wurtzite gallium mononitride (P6₃mc), B(Ga)-Fᵢ associate, charge 0, spin 1/2, about Cs symmetry, nucleus: Ga with 4 N at 1.90 to 1.94 Å, 1.9 Å from the atom with the most spin, mean of 2 alike / DD-PBE0 on HSE06 geometries / nuclear quadrupole coupling constant (NQCC) of gallium-69 -21.4 MHz / ∫(ρ↑ − ρ↓) dV over the atom's Voronoi cell -0.004 electrons